compound & space group & case & functional & remark & result & experiment \\
\hline
Ta2Nb2CrN5 & I4mm & (110) surface, 4.3 Å film & r2SCAN+rVV10 & not the ground state; doubtful: it includes the strain energy of another functional's geometry & surface energy 1.68 J/m2 & - \\
monoclinic La1 O4 Sr1 & C2/m & - & HSE06 & - & formation energy -2.25 eV/atom & - \\
(110)-oriented monoclinic Al2 Cs2 P2 S1 surface & C2/m & 11.2 Å film & TM & - & ionization potential 3.18 eV & - \\
tetragonal Br2 Cl4 Pd1 Tl2 & I4/mmm & - & r2SCAN & - & formation energy -0.87 eV/atom & - \\
cinnabar (mercury(II) sulfide) & P3$_{2}$21 & tellurium atom occupying a mercury lattice site (Te$_{\mathrm{Hg}}$), 1 in 12 & r2SCAN+D3(BJ) & - & calculated widest gap near the Fermi level 0.923 eV; calculated gap between filled and empty levels 0.923 eV & undoped HgS (hexagonal, P3121): band gap 2.0 eV (300 K) \\
Rb$_3$KNa$_2$Bi$_2$ & No. 156 & neutral potassium antisite on the rubidium site (next to 4 Bi, 3 Na and 4 Rb), 32-atom cell, from the pure elements & r2SCAN+SOC & doubtful: it includes the strain energy of another functional's geometry & formation energy -0.02 eV & - \\
Sc4AgAl3 & Pmmm & neutral Al vacancy (site 1 of 2), 32-atom cell & HSE12s & - & density of states within about 0.4 eV of the Fermi level 0.536 states/eV per atom & - \\
monoclinic S4 Se4 Sn3 Ti1 & Pm & antimony atom occupying a tin lattice site (Sb$_{\mathrm{Sn}}$) (site 3 of 3), 1 in 6 & HSE06+D3(BJ) & - & substitution energy 0.99 eV & - \\